First-principles data

Co2IrRu3Ta2 in No. 25; DFT (PBEsol); DOS near E_F (about ±0.2 eV) 0.971 states/eV per atom
DyMg3 in No. 225; DFT (PBEsol) (remark: not the ground state; doubtful: the run may have ended in a false, metastable or unconverged electronic or spin state); DOS near E_F (about ±0.2 eV) 4.670 states/eV per atom; average Fermi velocity 0.608 10⁵ m/s; spin polarization near the Fermi level -92.21 %
LaPbRuSi in No. 11, +2% uniaxial strain along [010]; hybrid DFT (HSE06); DOS near E_F (about ±0.2 eV) 0.287 states/eV per atom; energy difference ΔE with respect to the unstrained lattice 3.566 meV/atom; axial stress under uniaxial loading (tensile positive) 2.757 GPa
Al5NiTi4 in No. 123; vdW-DF-C09; DOS near E_F (about ±0.2 eV) 0.723 states/eV per atom
Pt3Cu4Sn in C2/m, on the lattice of Pt3Pd4Sn; r²SCAN+rVV10; DOS near E_F (about ±0.2 eV) 0.334 states/eV per atom
Co4Hf3V in No. 123, +2% biaxial strain in the (001) plane; DFT (r2SCAN); DOS near E_F (about ±0.2 eV) 0.410 states/eV per atom; spin polarization near the Fermi level 66.78 %; highest spin magnetic moment among all atomic sites 1.454 Bohr magnetons
CrIr3 in Pm-3m, +2.25% shear strain between [110] and [001]; OFR2; DOS near E_F (about ±0.2 eV) 0.706 states/eV per atom; average Fermi velocity 5.774 10⁵ m/s; spin polarization near the Fermi level 40.24 %; highest spin magnetic moment among all atomic sites 1.926 Bohr magnetons; energy difference ΔE with respect to the unstrained lattice 6.016 meV/atom; shear stress 6.268 GPa
CoLaZn3 in No. 221, at 15 GPa; DFT (PBEsol); DOS near E_F (about ±0.2 eV) 0.753 states/eV per atom
CuPd4Pt3 in No. 139, at 15 GPa; rVV10; DOS near E_F (about ±0.2 eV) 1.373 states/eV per atom
TiV2W in Immm, -1% biaxial strain in the (100) plane; DFT (PBEsol); DOS near E_F (about ±0.2 eV) 1.357 states/eV per atom; average Fermi velocity 3.189 10⁵ m/s; energy difference ΔE with respect to the unstrained lattice 2.918 meV/atom; average in-plane stress (σ_xx + σ_yy)/2 (tensile > 0) -3.209 GPa
CuGa2Zn in No. 63, -1% biaxial strain in the (010) plane; DFT (r2SCAN); DOS near E_F (about ±0.2 eV) 0.231 states/eV per atom; energy difference ΔE with respect to the unstrained lattice 1.756 meV/atom; average in-plane stress (σ_xx + σ_yy)/2 (tensile > 0) -1.819 GPa
MgScAl6 in P4/mmm, -1% biaxial strain in the (001) plane; revTPSS; DOS near E_F (about ±0.2 eV) 0.379 states/eV per atom; energy difference ΔE with respect to the unstrained lattice 2.142 meV/atom; average in-plane stress (σ_xx + σ_yy)/2 (tensile > 0) -1.868 GPa
LaO6Sr2W in No. 12; DFT (PBEsol); DOS near E_F (about ±0.2 eV) 0.422 states/eV per atom
Ag3Ga in No. 221; WC; DOS near E_F (about ±0.2 eV) 0.330 states/eV per atom; average Fermi velocity 10.84 10⁵ m/s
Al3AsN2 in No. 119, +1.5% biaxial strain in the (001) plane; DFT (PBEsol); DOS near E_F (about ±0.2 eV) 0.064 states/eV per atom; energy difference ΔE with respect to the unstrained lattice 1.024 meV/atom; average in-plane stress (σ_xx + σ_yy)/2 (tensile > 0) 1.082 GPa
Mo2Se6V in No. 12; optB88-vdW; DOS near E_F (about ±0.2 eV) 0.435 states/eV per atom; spin polarization near the Fermi level 39.84 %; highest spin magnetic moment among all atomic sites 0.572 Bohr magnetons
Ge2WZr2 in No. 127; vdW-DF3-opt1; DOS near E_F (about ±0.2 eV) 0.300 states/eV per atom
LaY2RhPd2Al3 in Amm2, +1.5% uniaxial strain along [001]; DFT (PBEsol); DOS near E_F (about ±0.2 eV) 0.674 states/eV per atom
Ba2IrO4 in I4/mmm, +0.8% biaxial strain in the (100) plane; hybrid DFT (HSE06); DOS near E_F (about ±0.2 eV) 0.352 states/eV per atom; energy difference ΔE with respect to the unstrained lattice 0.176 meV/atom; average in-plane stress (σ_xx + σ_yy)/2 (tensile > 0) 0.027 GPa
PtSnZn2 in No. 36; DFT (PBEsol); DOS near E_F (about ±0.2 eV) 0.319 states/eV per atom
C4Nb3ScY in No. 8; DFT (r2SCAN); DOS near E_F (about ±0.2 eV) 0.317 states/eV per atom
BaBiSSe in No. 160, on the lattice of CaBiSeS; DFT (r2SCAN); DOS near E_F (about ±0.2 eV) 0.458 states/eV per atom; average Fermi velocity 4.665 10⁵ m/s
MnFe2Si in Fm-3m, -1.5% biaxial strain in the (001) plane; hybrid DFT (HSE06); DOS near E_F (about ±0.2 eV) 0.547 states/eV per atom; spin polarization near the Fermi level -44.71 %; highest spin magnetic moment among all atomic sites 3.098 Bohr magnetons
RhRu in No. 51; BEEF-vdW; DOS near E_F (about ±0.2 eV) 1.248 states/eV per atom; average Fermi velocity 3.713 10⁵ m/s
ordered Pd4Te0.5S0.5 in No. 81, +4.5% shear strain between [110] and [001]; vdW-DF; DOS near E_F (about ±0.2 eV) 0.484 states/eV per atom
MoNb2O6 in No. 162; MS-PBEl; DOS near E_F (about ±0.2 eV) 0.702 states/eV per atom
ZrTaV6 in Amm2; DFT (r2SCAN); DOS near E_F (about ±0.2 eV) 1.495 states/eV per atom
Ac2FeNaS6 in No. 225; optB88-vdW; DOS near E_F (about ±0.2 eV) 0.723 states/eV per atom; spin polarization near the Fermi level -55.68 %; highest spin magnetic moment among all atomic sites 1.977 Bohr magnetons
ordered Ir2Mg0.5Zn0.5Al in No. 139; SCAN; DOS near E_F (about ±0.2 eV) 0.289 states/eV per atom
Co2Ni2Pd in No. 12; mTASK; DOS near E_F (about ±0.2 eV) 0.862 states/eV per atom; spin polarization near the Fermi level -71.60 %; highest spin magnetic moment among all atomic sites 2.094 Bohr magnetons
CoCu2In4 in No. 166; AM05; DOS near E_F (about ±0.2 eV) 0.549 states/eV per atom; spin polarization near the Fermi level -29.15 %; highest spin magnetic moment among all atomic sites 0.805 Bohr magnetons
Fe3IrN in No. 221; r²SCAN+SOC; DOS near E_F (about ±0.2 eV) 0.711 states/eV per atom; highest spin magnetic moment among all atomic sites 2.754 Bohr magnetons; magnitude of the largest atomic orbital magnetic moment 0.136 Bohr magnetons